Crystal  Case  Method  Remark  log10 of the net turnover frequency in s⁻¹ at 150 °C, neglecting competing reactions  log10 of the net turnover frequency in s⁻¹ at 250 °C, neglecting competing reactions  log10 of the net turnover frequency in s⁻¹ at 350 °C, neglecting competing reactions  log10 of the net turnover frequency in s⁻¹ at 450 °C, neglecting competing reactions
methyl-functionalized amorphous SiO2 (model of SiOCH) with 2.8 Si-CH3/nm² and 1.4 OH/nm²  reaction O-H* + BCl3 → O-BCl2* + HCl, 1.45 nm² surface unit cell, gas-phase pressure of 10 Pa  transition-state theory on ωB97M-V//r2SCAN+rVV10  r2SCAN+rVV10 missed its lab check on sticking probabilities; one patch of a glass that a learned potential made; the slab may have a lower form  -2.1  -1.7  -1.4  -1.1